{"compound": "cubic Cs2PbGeCl6", "space_group": "Fm-3m", "method": "DFT (PBE)", "mean electron effective mass [electron masses]": 0.24}
{"compound": "In2Al3As4Sb", "space_group": "R3m", "method": "DFT (PBEsol)", "remark": "doubtful: the gap is so narrow that the bands may be inverted", "mean electron effective mass [electron masses]": 0.04}
{"compound": "Mg2Zn3CdO6", "space_group": "Cm", "method": "DFT (r2SCAN)", "mean electron effective mass [electron masses]": 0.24}
{"compound": "monoclinic SnSSe", "space_group": "C2/m", "system": "sheet, 2 layers", "method": "PBEsol+D3(BJ)", "mean electron effective mass [electron masses]": 0.32}
{"compound": "tetragonal Zr2TiSiO8", "space_group": "I-4m2", "method": "DFT (PBE)", "mean electron effective mass [electron masses]": 1.61}
{"compound": "monoclinic W3MoS6Se2", "space_group": "Cm", "system": "sheet, 2 layers", "method": "PBE+D3(BJ)", "mean electron effective mass [electron masses]": 0.55}
{"compound": "3R-WS2", "system": "sheet, 2 layers", "method": "LDA (VWN)", "mean electron effective mass [electron masses]": 0.64}
{"compound": "rhombohedral InAl2GaO6", "space_group": "R3", "method": "PBE+D3(BJ)", "mean electron effective mass [electron masses]": 0.30}